- Hf2SnS6, 2D form: DFT (PBEsol) electron affinity 5.45 eV
- (10-10) hexagonal CdTe surface, slab thickness = 15.9 Å: DFT (PBEsol) electron affinity 4.15 eV; vs measured: CdTe (cubic, F-43m): electron affinity = 4.28 eV
- (100) CdZn2S2Se surface [#44], slab thickness = 8.0 Å: revPBE electron affinity 3.50 eV
- (10-10) wurtzite BP surface [#186], slab thickness = 8.3 Å: DFT (PBE) electron affinity 4.47 eV
- WS2, 2D form: HSEsol electron affinity 3.82 eV
- BN, point defect C_N in a sheet, with 11.1% carbon: DFT (PBE) electron affinity 4.88 eV
- 3R-MoS2 [R3m], sheet, 1 layer: DFT-LDA electron affinity 4.30 eV; vs measured: MoS2 (P63/mmc): electron affinity = 4 eV
- (11-20) AgInS2 surface [#156], slab thickness = 8.2 Å: DFT-LDA electron affinity 5.00 eV